Calculated properties

r2SCAN run on BiTiNbO6 (space group P-31c) finished: average electron effective mass = 0.97 m_e
r2SCAN run on CuAuBe4 (space group F-43m) finished: reflection dip wavelength λ_dip = 450 nm, minimum reflectance of the dip = 36 %
r2SCAN+rVV10 shifted to the HSE06 gap run on C8H6F3N5O2 (space group P-1) finished: direct absorption onset at α = 1 μm⁻¹ = 4.58 eV, calculated energy difference ΔE (absorption onset minus band gap) = 0.25 eV, direct absorption onset at α = 10 μm⁻¹ = 4.63 eV, direct optical absorption coefficient α at λ = 589 nm = 0.00 per μm, limiting efficiency of a 0.5-micrometre-thick solar cell based on the direct absorption spectrum = 0.0 %
HSE06 run on Sr2VCl6 (space group P2_1/c) finished: calculated smallest valence-to-conduction band separation at the same k-point = 4.45 eV
r2SCAN run on ZrRuAl (space group Cmcm) finished: ⟨ε2^inter⟩ (800–2500 nm) = 26
r2SCAN+rVV10 run on CsSrBrCl2 (space group P4/mmm) finished: ΔE(VB1–VB2) = 0.00 eV
r2SCAN+rVV10 run on RbSnP (space group P6_3mc) finished: nearest-neighbour bond length d(Sn–P) = 2.64 angstrom, nearest-neighbour bond length d(Rb–P) = 3.32 angstrom
r2SCAN+rVV10 run on Pt2SnBi2 (space group P21/m) finished: principal EFG component Vzz at the Sn site = 16.3 ×10²¹ V/m², asymmetry parameter of the electric field gradient at Sn = 0.16
HSE06 run on NaLa2WO6 (space group P2_1/c) finished: calculated band-gap energy = 1.7 eV
r2SCAN run on NaCaAlH6 (space group F-43m) finished: electron occupation of the 3p subshell per aluminum atom = 2.4, centroid of the occupied Al 3p PDOS (E_VBM = 0) = -3.73 eV, electron occupation of the 1s subshell per hydrogen atom = 1.4, centroid of the occupied H 1s PDOS (E_VBM = 0) = -2.91 eV
r2SCAN run on PdGeTe (space group Pca2_1) finished: reflection dip wavelength λ_dip = 480 nm, minimum reflectance of the dip = 55 %
r2SCAN run on Zr3FeAl3Ge2 (space group P-62m) finished: largest on-site spin moment (sphere-integrated) = 1.52 μ_B
r2SCAN run on Sr2BN2H (space group Pnma) finished: electron m* (∥ a) = 1.0 m_e, me*[010] = 1.5 m_e, effective mass of electrons along the crystallographic c axis = 1.6 m_e
r2SCAN+rVV10 run on NiGeTe4 (space group P2/m) finished: average volume of nickel atoms by Bader partitioning = 12.4 Å³, average volume of germanium atoms by Bader partitioning = 17.0 Å³, average volume of tellurium atoms by Bader partitioning = 31.0 Å³
r2SCAN+rVV10 run on CsRb2Ba2Br7 (space group Imm2) finished: average electron effective mass = 0.47 m_e
r2SCAN run on NbN (space group I41md) finished: absolute value of the nuclear quadrupole coupling constant of nitrogen = 0.538 MHz, maximum nitrogen nuclear quadrupole resonance (NQR) frequency = 0.463 MHz
r2SCAN+rVV10 run on Na2BCl5 (space group Cm) finished: nearest-neighbour bond length d(B–Cl) = 1.74 angstrom, nearest-neighbour bond length d(Na–Cl) = 2.71 angstrom
r2SCAN run on TbCoSi (space group P4/nmm) finished: partial DOS of Tb 5d states at EF per eV and Tb atom = 0.49, partial DOS of Co 3d states at EF per eV and Co atom = 0.41, partial DOS of Si 3p states at EF per eV and Si atom = 0.24
r2SCAN+U run on RbFe2F6 (space group Pnma) finished: convex hull distance ΔE_hull = 0.0 meV per atom, volumetric mass density = 3.90 g cm⁻³
r2SCAN shifted to the HSE06 gap run on Ba(BF4)2 (space group R-3m) finished: direct absorption onset at α = 1 μm⁻¹ = 11.47 eV, calculated energy difference ΔE (absorption onset minus band gap) = 0.48 eV, direct absorption onset at α = 10 μm⁻¹ = 11.56 eV, direct optical absorption coefficient α at λ = 589 nm = 0.00 per μm, limiting efficiency of a 0.5-micrometre-thick solar cell based on the direct absorption spectrum = 0.0 %
r2SCAN run on BaPd6In6 (space group Immm) finished: interband ε2 at 3 eV = 9.3, interband ε2 at 5 eV = 5.7
r2SCAN run on TaFe (space group Pm-3m) finished: interband ε2 at 3 eV = 20, interband ε2 at 5 eV = 14
r2SCAN run on Th5Fe19P12 (space group C2/m) finished: density of states at the Fermi level = 0.41 per eV per atom
r2SCAN run on Cu2Sn (space group P4/nmm) finished: density of states at the Fermi level = 0.32 per eV per atom
r2SCAN run on Zr2N2Se (space group Immm) finished: nearest-neighbour bond length d(Zr–N) = 2.15 angstrom, nearest-neighbour bond length d(Zr–Se) = 2.79 angstrom
r2SCAN+rVV10 run on Na3Y3PaSe8 (space group R-3m) finished: DOS effective mass md* of the conduction band = 0.97 m_e, Nc at 300 K = 2.4e+19 per cm³, E(next same-spin CB) − E(lowest CB) = 0.05 eV, m*_DOS,h = 18 m_e, effective density of states at the valence band edge at 300 K = 1.8e+21 per cm³, VB1–VB2 splitting in the spin channel of the VBM = 1.74 eV
r2SCAN run on YIn2 (space group Imma) finished: interband ε2 at 0.5 eV = 50, interband ε2 at 0.75 eV = 37, interband ε2 at 1 eV = 29, interband ε2 at 1.25 eV = 22, interband ε2 at 1.5 eV = 20, interband ε2 at 2 eV = 24
r2SCAN run on BaPd2Ge (space group Cmcm) finished: reflectance at 450 nm = 42 %, reflectance at 550 nm = 46 %, reflectance at 633 nm = 48 %, reflectance at 650 nm = 49 %
r2SCAN run on Ce5Si4 (space group P4_12_12) finished: saturation magnetization = 0.37 T, DOS spin polarization at EF = 63 %
r2SCAN+rVV10 run on C19H16ClNO2 (space group P-1) finished: electron occupation of the 2p subshell per nitrogen atom = 3.6, centroid of the occupied N 2p PDOS (E_VBM = 0) = -3.06 eV, electron occupation of the 3p subshell per chlorine atom = 5.1, centroid of the occupied Cl 3p PDOS (E_VBM = 0) = -3.10 eV
r2SCAN+rVV10 run on NaTlCl4 (space group I41/a) finished: average volume of sodium atoms by Bader partitioning = 9.7 Å³, average volume of thallium atoms by Bader partitioning = 19.7 Å³, average volume of chlorine atoms by Bader partitioning = 31.2 Å³
r2SCAN run on BaPd2In2 (space group C2/m) finished: interband ε2 at 0.5 eV = 60, interband ε2 at 0.75 eV = 39, interband ε2 at 1 eV = 24, interband ε2 at 1.25 eV = 21, interband ε2 at 1.5 eV = 22, interband ε2 at 2 eV = 12